Simulation summary

Crystal; Space group; System; Theory; d(Ni–Ni) (most elongated Ni–Ni bond, shear strain γ = 0%) [Å]; d(Ni–Ni) (most elongated Ni–Ni bond, shear strain γ = 1.4%) [Å]; d(Ni–Ni) (most elongated Ni–Ni bond, shear strain γ = 3.5%) [Å]; d(Ni–Ni) (most elongated Ni–Ni bond, shear strain γ = 7%) [Å]; d(Ni–Ni) (most elongated Ni–Ni bond, shear strain γ = 8.8%) [Å]; d(Ni–Ni) (most elongated Ni–Ni bond, shear strain γ = 10.5%) [Å]
NiSi; Pnma; MnP-type structure, axes b < a < c, in shear on (010) along [001], other stresses relaxed; DFT (r2SCAN); 2.686; 2.709; 2.745; 2.814; 2.874; 2.948